transition-state theory on HSE06-D3(BJ)//r2SCAN+rVV10 gives the etch step (*O)3Si(OH) + SF4(g) → (*O)3SiF + SF3(OH)(g) (SF4 replacing OH) on α-cristobalite SiO2(101) with 4.9 single silanols per nm² (1.63 nm² cell) (remark: r2SCAN+rVV10 missed its lab check on barriers) a log10 of the rate in s⁻¹ at which a free site reacts over the barrier with the gas at 1 Torr, 25 °C of -10.8, a log10 of the rate in s⁻¹ at which a free site reacts over the barrier with the gas at 1 Torr, 250 °C of -6.1, a log10 of the rate in s⁻¹ at which a free site reacts over the barrier with the gas at 1 Torr, 600 °C of -3.4, a log10 of the rate constant (s⁻¹) from the adsorbed state at 25 °C of -6.7, a log10 of the rate constant (s⁻¹) from the adsorbed state at 250 °C of 0.8 and a log10 of the rate constant (s⁻¹) from the adsorbed state at 600 °C of 4.8.